Calculated properties

formula	system	theory	result
held-flat layered hexagonal Zn0.67Mg0.33O with Se on the anion site at 4.17% occupancy	fully relaxed, single Zn32Mg16O46Se2 SQS	r2SCAN+rVV10	mean Bader charge of Zn 1.27 e; mean Bader charge of Mg 1.74 e; mean Bader charge of O -1.45 e; mean Bader charge of Se -0.93 e
rock-salt Zn0.67Mg0.33O with 4.17% Zr substitution and 4.17% compensating cation vacancies (both per cation site)	fully relaxed, single Zn28Mg16Zr2O48 SQS	r2SCAN+rVV10	mean Bader charge of Zn 1.32 e; mean Bader charge of Mg 1.75 e; mean Bader charge of Zr 2.62 e; mean Bader charge of O -1.46 e
h-BN-like ZnO with 12.5% Sc and 6.25% compensating vacancies on the cation sublattice, constrained to be planar	fully relaxed, single Zn39Sc6O48 SQS	r2SCAN+rVV10	mean Bader charge of Zn 1.31 e; mean Bader charge of Sc 2.05 e; mean Bader charge of O -1.32 e
cubic (B1) Zn0.67Mg0.33O with 8.33% Na on the cation sublattice and 4.17% compensating vacancies on the O sublattice	fully relaxed, single Zn28Mg16Na4O46 SQS	r2SCAN+rVV10	mean Bader charge of Zn 1.30 e; mean Bader charge of Mg 1.75 e; mean Bader charge of Na 0.85 e; mean Bader charge of O -1.47 e
rock-salt Zn0.67Mg0.33O with 12.5% Sc substitution and 6.25% compensating cation vacancies (both per cation site)	fully relaxed, single Zn23Mg16Sc6O48 SQS	r2SCAN+rVV10	mean Bader charge of Zn 1.32 e; mean Bader charge of Mg 1.75 e; mean Bader charge of Sc 2.06 e; mean Bader charge of O -1.47 e
Co-substituted ZnO in the layered hexagonal phase, kept flat, with Co at 8.33% cation-site occupancy	fully relaxed, single Zn44Co4O48 SQS	r2SCAN+rVV10	mean Bader charge of Zn 1.31 e; mean Bader charge of Co 1.29 e; mean Bader charge of O -1.31 e
wurtzite ZnO with Na on 16.7% of the cation sites and B on 16.7% of the cation sites	stress-free, one quasi-random Zn32Na8B8O48 cell	r2SCAN+rVV10	mean Bader charge of Zn 1.29 e; mean Bader charge of Na 0.86 e; mean Bader charge of B 2.42 e; mean Bader charge of O -1.41 e